Calculated properties

* Au7In6Sb2 (space group P-3m1), neutral Au vacancy (site 2 of 4), 45-atom cell: DFT-PBEsol DOS near E$_{F}$ (about ±0.4 eV) 0.381 states/eV per atom
* W$_{2}$NbTa$_{3}$C$_{3}$ (space group P3m1, trigonal), V$_{\mathrm{W}}^{0}$ defect (site 1 of 2), 36-atom simulation cell: DFT (r2SCAN) DOS near E$_{F}$ (about ±0.4 eV) 0.333 states/eV per atom
* Pt6AuSn (space group P4/mmm), Ga substituting for Au, 1 in 4: r2SCAN+SOC DOS near E$_{F}$ (about ±0.4 eV) 0.782 states/eV per atom
* AlZnBaSi$_{2}$ (space group I-4m2, tetragonal), V$_{\mathrm{Ba}}^{0}$ defect, 25-atom simulation cell: hybrid DFT (HSE06) DOS near E$_{F}$ (about ±0.4 eV) 0.234 states/eV per atom
* Ga$_{3}$Cu$_{2}$Sc$_{3}$ (space group Cmcm, orthorhombic), Lu$_{\mathrm{Sc}}$ defect (next to 4 Cu, 7 Ga and 4 Sc), sublattice concentration 1/18: DFT-PBEsol DOS near E$_{F}$ (about ±0.4 eV) 0.664 states/eV per atom
* MoHf$_{3}$C$_{4}$ (space group P-1, triclinic): r2SCAN+SOC DOS near E$_{F}$ (about ±0.4 eV) 0.312 states/eV per atom
* Si$_{3}$C (space group Cmcm, orthorhombic): vdW-DF3-opt1 DOS near E$_{F}$ (about ±0.4 eV) 0.117 states/eV per atom
* Pt2AgGa (space group P4/mmm), neutral Ag-on-Ga antisite, 32-atom cell: r2SCAN+SOC DOS near E$_{F}$ (about ±0.4 eV) 0.258 states/eV per atom
* ordered SrRhGe$_{0.5}$Si$_{0.5}$ (space group P4mm, tetragonal), Eu$_{\mathrm{Sr}}$ defect (next to 4 Rh and 4 Si), sublattice concentration 1/8: hybrid DFT (HSE06) DOS near E$_{F}$ (about ±0.4 eV) 0.413 states/eV per atom, spin polarization near E$_{F}$ -2.80 %, total spin moment m$_{s}$ of the cell 7.285 μB, maximum atom-resolved spin moment 7.011 μB
* VY$_{6}$O$_{12}$ (space group R-3, rhombohedral): WC DOS near E$_{F}$ (about ±0.4 eV) 0.563 states/eV per atom, maximum atom-resolved spin moment 0.000 μB
* Mo$_{3}$W$_{2}$Ta$_{3}$ (space group R-3m, rhombohedral), V$_{\mathrm{Ta}}^{0}$ defect, 32-atom simulation cell: hybrid DFT (HSE06) DOS near E$_{F}$ (about ±0.4 eV) 0.544 states/eV per atom
* Ru$_{2}$W (space group C2/c, monoclinic), Hf$_{\mathrm{W}}$ defect, sublattice concentration 1/16: DFT (r2SCAN) DOS near E$_{F}$ (about ±0.4 eV) 0.754 states/eV per atom
* AlRhU (space group P-62m, hexagonal), Ru$_{\mathrm{Rh}}$ defect (next to 6 Al and 3 U), x_Ru = 11.1%: mBEEF DOS near E$_{F}$ (about ±0.4 eV) 1.507 states/eV per atom, spin polarization near E$_{F}$ 54.54 %, total spin moment m$_{s}$ of the cell 19.4 μB, maximum atom-resolved spin moment 2.107 μB
* Ni$_{2}$Zr$_{2}$GeSb (space group Fdd2, orthorhombic): hybrid DFT (HSE06) DOS near E$_{F}$ (about ±0.4 eV) 0.307 states/eV per atom
* Ta$_{2}$Se (space group P4/nmm, tetragonal), As$_{\mathrm{Ta}}$ defect (14-fold site), sublattice concentration 1/16: optB88-vdW DOS near E$_{F}$ (about ±0.4 eV) 0.587 states/eV per atom
* antiperovskite Co$_{3}$MgC, Pb$_{\mathrm{Mg}}$ defect, sublattice concentration 1/8: rev-vdW-DF2 (remark: doubtful) DOS near E$_{F}$ (about ±0.4 eV) 0.911 states/eV per atom, total spin moment m$_{s}$ of the cell 6.546 μB
* AlCo$_{2}$Si$_{2}$ (space group P-3m1, trigonal), Pt$_{\mathrm{Co}}$ defect, sublattice concentration 1/12: hybrid DFT (HSE06) DOS near E$_{F}$ (about ±0.4 eV) 0.204 states/eV per atom
* Hf3Ti2Se9Te (space group P3m1), neutral H interstitial, 45-atom cell: HSE06+D3(BJ) DOS near E$_{F}$ (about ±0.4 eV) 0.192 states/eV per atom
* Zr$_{2}$Si (space group I4/mcm, tetragonal), Sb$_{\mathrm{Si}}$ defect, sublattice concentration 1/8: vdW-DF3-opt2 DOS near E$_{F}$ (about ±0.4 eV) 0.585 states/eV per atom
* TiMo3S6Se2 (space group Pm), neutral Mo vacancy (site 3 of 3), 24-atom cell: r2SCAN+rVV10 (remark: doubtful: the cell, or its vacuum, may be too small for this result) DOS near E$_{F}$ (about ±0.4 eV) 0.448 states/eV per atom
* SnGe$_{11}$ (space group C222, orthorhombic), Sn$_{\mathrm{Ge}}^{0}$ defect (site 5 of 5), 24-atom simulation cell: DFT-PBEsol DOS near E$_{F}$ (about ±0.4 eV) 0.061 states/eV per atom
* La$_{8}$P$_{4}$S$_{3}$ (space group C2/m, monoclinic): SCAN DOS near E$_{F}$ (about ±0.4 eV) 0.536 states/eV per atom
* ZnRh$_{2}$Sr$_{3}$ (space group R-3c, rhombohedral), Sr$_{\mathrm{i}}^{0}$ defect, 24-atom simulation cell: DFT (r2SCAN) (remark: doubtful: the average over energy may be far from the value at the Fermi level itself, and can even change the other way) DOS near E$_{F}$ (about ±0.4 eV) 0.457 states/eV per atom
* Cd4SSe3 (space group C2/m), neutral S vacancy, 32-atom cell: DFT (r2SCAN) DOS near E$_{F}$ (about ±0.4 eV) 0.110 states/eV per atom